{"compound": "BiCa2I", "space_group": "R-3m, No. 166", "method": "r2SCAN with spin-orbit coupling", "band gap with spin-orbit coupling in r2SCAN [eV]": 0.82}